Calculated properties

- Sr-Rh-Ga compound SrRh$_{2}$Ga$_{2}$ (space group I4/mmm), (1 0 0) slab, 6.5 Å thick film: r2SCAN meta-GGA work function 3.72 eV
- Zr-Zn-Ga-Al compound Zr$_{2}$Zn$_{2}$GaAl, slab cut parallel to the (11$\bar{2}$0) plane, thickness ≈ 8 Å, Sn substituted for the outermost Al: DFT (PBEsol) work function 4.57 eV
- La-Y-Ag compound LaYAg$_{2}$ (space group Fm$\bar{3}$m), (1 1 0) slab, 7.8 Å thick film: DFT-LDA work function 3.33 eV
- La-In-Ga compound La$_{3}$In$_{2}$Ga$_{2}$ (space group C2/m), (0 1 0) slab, 8.3 Å thick film: optB88-vdW work function 3.31 eV
- tantalum silicide Ta$_{2}$Si (space group I4/mcm), (1 0 0) slab, 9.2 Å thick film: HSE06 hybrid DFT work function 3.67 eV
- calcium zinc phosphide CaZnP (space group C2/m), (1 1 0) slab, 11.2 Å thick film: HSE06 hybrid DFT (remark: doubtful) work function 3.73 eV
- LaBi3 (space group I4/mmm), (100) surface, 11.8 Å film: r2SCAN meta-GGA work function 3.84 eV
- (1 0 0) Cu$_{2}$GeSeTe$_{2}$ surface (space group Imm2), 8.5 Å thick film: HSE06 hybrid DFT work function 5.17 eV
- tantalum vanadium silicide Ta$_{2}$VSi$_{2}$ (space group P4/mbm), (1 0 0) slab, 12.9 Å thick film: DFT (PBEsol) work function 4.48 eV
- (1 0 1) PdFeOTe surface (space group P4/nmm), 7.0 Å thick film: DFT (PBEsol) work function 4.62 eV
- cobalt vanadium sulfide CoVS$_{3}$ (space group P2$_{1}$/m), (1 0 0) slab, 5.8 Å thick film: DFT (PBEsol) work function 5.62 eV
- ThAsS (space group P4/nmm), (101) surface, 3.6 Å film: HSE06 hybrid DFT work function 3.67 eV
- HfNb6Mo2, (001) film, about 9 Å thick (on the ordered crystal's own axes), with V for the outermost Nb: MS-B86bl work function 3.60 eV
- Sc-Ir-Al compound ScIrAl$_{2}$, slab cut parallel to the (001) plane, ≈14-Å-thick layer with the outermost Al substituted by Ga, indices in the ordered crystal's lattice basis: r2SCAN meta-GGA work function 4.35 eV
- Nb-V-Au compound Nb$_{2}$VAu (space group P4/mmm), (1 1 0) slab, 6.8 Å thick film: MGGAC work function 4.48 eV
- (1 1 1) L12 ZrPt$_{3}$ surface (space group Pm$\bar{3}$m), 6.9 Å thick film: HSE12 work function 5.10 eV
- Sr-Mg-Ni-In compound Sr$_{2}$MgNiIn$_{6}$ (space group P$\bar{3}$m1), (10$\bar{1}$0) slab, 17.9 Å thick film: BEEF-vdW work function 3.61 eV
- rhodium nickel selenide RhNi$_{3}$Se$_{8}$ (space group P$\bar{3}$m1), free-standing 2D crystal, 1-layer: HSE06+D3(BJ) work function 5.69 eV
- HfZrO (space group P3m1), (11-20) surface, 4.8 Å film: DFT (PBEsol) work function 3.22 eV
- Ag-Zn compound Ag$_{4}$Zn$_{5}$, slab cut parallel to the (100) plane, ~8 Å thick ({110} of the parent cubic lattice), outermost Ag replaced by Cu: DFT (PBEsol) work function 4.22 eV
- Mo-Co-Pt compound MoCo$_{2}$Pt, slab cut parallel to the (100) plane, thickness ≈ 7 Å, Ni substituted for the outermost Co: DFT (PBEsol) work function 5.00 eV
- scandium aluminum silicide ScAl$_{2}$Si$_{2}$ (space group P$\bar{3}$m1), (11$\bar{2}$0) slab, 10.3 Å thick film: DFT-LDA work function 4.38 eV
- Mn-Fe-Pt-Ni compound Mn$_{4}$FePtNi$_{4}$ (space group P4/m), (1 1 0) slab, 4.7 Å thick film: r2SCAN meta-GGA work function 3.94 eV
- Fe-Pt-Pd compound Fe$_{4}$Pt$_{3}$Pd$_{2}$ (space group C2/m), (0 0 1) slab, 7.7 Å thick film: HSE06 hybrid DFT work function 4.69 eV
- U-Au-Al compound UAu$_{2}$Al$_{2}$ (space group Cmme), (1 1 0) slab, 8.5 Å thick film: DFT (PBEsol) (remark: not the ground state) work function 4.15 eV
- vanadium titanium oxide V$_{2}$Ti$_{2}$O$_{7}$ (space group C2/m), (0 1 0) slab, 12.8 Å thick film: r2SCAN+D3(BJ)-ATM work function 4.71 eV
- Ni2Si, (100) film, about 8 Å thick: DFT (PBEsol) work function 4.85 eV
- Ag-Al compound Ag$_{6}$Al (space group R$\bar{3}$), (0001) slab, 4.7 Å thick film: HSE06 hybrid DFT work function 4.36 eV
- Zr-In-Al compound ZrIn$_{2}$Al (space group I4/mmm), (1 0 0) slab, 10.3 Å thick film: r2SCAN meta-GGA work function 4.24 eV
- molybdenum nitride MoN$_{2}$ (space group P$\bar{6}$m2), (11$\bar{2}$0) slab, 5.8 Å thick film: DFT (PBEsol) work function 3.54 eV
- Ca-Hf-Ir compound CaHf$_{2}$Ir$_{2}$ (space group I4/mmm), (1 0 0) slab, 4.4 Å thick film: HSE06 hybrid DFT work function 3.19 eV
- Sc-Ti-In compound ScTi$_{3}$In$_{3}$ (space group P6$_{3}$/m), (0001) slab, 11.7 Å thick film: HSE06 hybrid DFT work function 4.05 eV